Calculated properties

CaCu6O8 (Fm-3m); r²SCAN+U; mass per unit volume 4.71 g/cm³; energy relative to competing phases 100 meV per atom; density of states at the Fermi energy 0.21 per eV per atom
monoclinic MgB$_2$O$_4$ (C2/c, #15); HSEsol; calculated band gap 8.84 eV
hexagonal Co$_3$U$_2$Si (P6$_3$/mmc, #194); DFT-r2SCAN; calculated band gap 0.00 eV
HgBeS2 (I-42d); AMSET without the carriers' screening of phonons (r²SCAN's bands fitted to HSE06's, with spin-orbit coupling); relative contribution of polar optical phonons to hole scattering in the pure crystal at 600 K 98 %; AMSET p-type PF_best/PF_worst at 600 K and the optimal doping for the best axis 1.1; AMSET best-axis power factor S²σ at optimal hole doping at 600 K 10.0 μW/(cm K²); AMSET electrical conductivity at 600 K for a hole concentration of 10¹⁹ cm⁻³ 7 S/cm; μ$_p$ from AMSET at 600 K and 10¹⁹ holes/cm³ 4 cm² V⁻¹ s⁻¹
orthorhombic Zn$_2$MgTe$_3$ (Imm2, #44); DFT-r2SCAN; mass per unit volume 4.92 g/cm³; energy relative to competing phases 14 meV per atom; E$_{coh}$ 2.63 eV atom⁻¹
monoclinic Mg$_3$Se$_2$S (Cc, #9), (13$\bar{3}$) surface plane; r²SCAN+rVV10; surface energy γ 0.67 J/m2
antiperovskite Mg$_3$SbN; phonons at Γ and the response to a field (r²SCAN+rVV10); relative permittivity ε$_r$ (static, AMSET input) 24.4; effective polar-optical-phonon (POP) energy 43 meV
tetragonal Al$_2$ZnGeN$_4$ (I$\bar{4}$2m, #121); AMSET without the carriers' screening of phonons (r²SCAN's bands fitted to HSE06's, with spin-orbit coupling); AMSET-calculated electron mobility μ$_e$ at room temperature 881 cm² V⁻¹ s⁻¹; AMSET power factor at room temperature and optimal electron doping 5.3 μW/(cm K²); Seebeck coefficient calculated with AMSET at room temperature and an electron concentration of 10¹⁹ cm⁻³ -128 μV/K; zT_max (n-type, 300 K, assumed κ$_{lat}$) 0.16; second-best-axis μ$_n$ at room temperature computed with AMSET 950 cm² V⁻¹ s⁻¹; polar optical phonon scattering rate of electrons in the pure crystal at room temperature 5.3 per ps
rhombohedral DySiO (R$\bar{3}$m, #166); r²SCAN+rVV10 (remark: 4f moments left out); magnetization M 0.00 μB/atom
cubic GaIn$_3$As$_4$ (P$\bar{4}$3m, #215), (100) surface plane; r²SCAN+rVV10; work function Φ 4.37 eV
hexagonal Zn$_2$Ta (P6$_3$/mmc, #194); Eliashberg theory (on r²SCAN's linear response, with PBEsol's spin-orbit correction); electronic heat capacity coefficient calculated with r2SCAN, after any correction for spin-orbit interaction 2.81 mJ/(mol K²); anisotropic Eliashberg Tc with the r2SCAN functional (incl. SOC correction, if any) 0.0 K; electron-phonon coupling parameter λ$_{el}$-ph 0.20; r2SCAN superconducting transition temperature from isotropic Eliashberg theory including any spin-orbit correction 0.0 K; electron–phonon coupling constant times mean square phonon energy (r2SCAN, including any spin–orbit correction) 58 meV²; electron-phonon-coupling-weighted log-average phonon energy 16.1 meV
D022 Al$_3$Nb, (101) surface plane; DFT-r2SCAN; surface energy γ 2.10 J/m2
hexagonal IrRu$_5$ (P$\bar{6}$2m, #189); r²SCAN+rVV10, from the optical spectrum; ω$_p$,intra 7.78 eV
orthorhombic ZrSc$_2$O$_5$ (Pnma, #62); DFT-r2SCAN; r2SCAN electronic dielectric constant 5.25
RbAgHfTe3 (P21/m); G0W0 from r²SCAN (with r²SCAN's spin-orbit coupling added); calculated lowest direct G₀W₀ quasiparticle gap including SOC 0.95 eV; calculated direct QP gap minus fundamental QP gap (G_0W_0, SOC included) 0.04 eV
SrSCl (Cmce); r²SCAN+rVV10; magnetization M 0.00 μB/atom
rhombohedral Ge$_2$Se$_3$ (R$\bar{3}$m, #166); r²SCAN, from the Fermi surface; mean plasma frequency 3.96 eV
cubic SnPtS (P2$_1$3, #198); DFT-HSE06; calculated band gap 1.13 eV
AuGe4 (Ccce), (010) surface, another cut; DFT-r2SCAN; work function Φ 4.62 eV
tetragonal Sn$_4$TcTi (I422, #97); DFT-r2SCAN; max. atomic moment 0.30 μB; saturation magnetization 0.00 T; magnitude of the spin polarization at the Fermi level 0.00 %; energy by which FM order is favored over the best competing order -5 meV per magnetic atom
ZnSb2F8 (C2/m); HSE06 with spin-orbit coupling where it matters, over all directions; effective mass of electrons 1.25 m0
tetragonal AlMg$_2$CuSe$_4$ (I$\bar{4}$2m, #121); DFT-r2SCAN; r2SCAN electronic dielectric constant 5.40
orthorhombic SiSe (Pnma, #62); AMSET without the carriers' screening of phonons (r²SCAN's bands fitted to HSE06's, with spin-orbit coupling); AMSET-calculated electron mobility μ$_e$ at room temperature 287 cm² V⁻¹ s⁻¹; AMSET power factor at room temperature and optimal electron doping 20.3 μW/(cm K²); Seebeck coefficient calculated with AMSET at room temperature and an electron concentration of 10¹⁹ cm⁻³ -253 μV/K; zT_max (n-type, 300 K, assumed κ$_{lat}$) 0.47; second-best-axis μ$_n$ at room temperature computed with AMSET 317 cm² V⁻¹ s⁻¹; polar optical phonon scattering rate of electrons in the pure crystal at room temperature 14.8 per ps
orthorhombic AlSc$_3$Si$_2$ (Cmcm, #63); r²SCAN, for the best-conducting or the mean polarisation (remark: above a zero of ε1 at 1.29 eV that is too damped to count); energy ħω_pl of the lowest plasma resonance (highest-conductivity or mean polarisation) 15.45 eV